DFT results

Task: estimate the LAK on r2SCAN geometries result for an O atom (bonded to 1 In, 1 Ga and 1 Zn; 2.71 Å from the defect) at an O vacancy holding one H (charge -1; as H on metal; the missing O was bonded to 2 Ga and 1 Zn; nearest metals Ga at 1.6 Å, Zn at 1.6 Å, Ga at 1.9 Å, Zn at 3.6 Å and Ga at 3.8 Å) in amorphous InGaZnO4 (remark: such values missed their lab check; a learned potential made the glass; metals trap two of the electrons, and in HSE06 such forms are almost never as stable as charge +1; includes a lasting rearrangement of the glass).
Answer: quadrupole coupling C_Q of ¹⁷O 3.05 MHz